{"compound": "YCrTeO6", "space_group": "P-31c", "method": "HSE", "theoretical band gap [eV]": 4.5}
{"compound": "RbC4O3N2H4I", "space_group": "P21/c", "method": "HSE", "theoretical band gap [eV]": 4.0}
{"compound": "CdSbP", "space_group": "#5", "method": "HSE", "theoretical band gap [eV]": 0.7}
{"compound": "K2Ag2GeS4", "space_group": "Fddd", "method": "G0W0 with spin-orbit coupling", "theoretical band gap [eV]": 3.2}
{"compound": "Al2BeSiN4", "space_group": "#121", "method": "GW (G₀W₀@r2SCAN)", "theoretical band gap [eV]": 5.5}
{"compound": "Mg2IrGe", "space_group": "P63/mmc", "method": "r²SCAN", "theoretical band gap [eV]": 0.0}
{"compound": "Y5PbTe4", "space_group": "#87", "method": "r²SCAN", "theoretical band gap [eV]": 0.0}
{"compound": "Ga2GeI8", "space_group": "#12", "method": "G0W0 with spin-orbit coupling", "theoretical band gap [eV]": 3.1}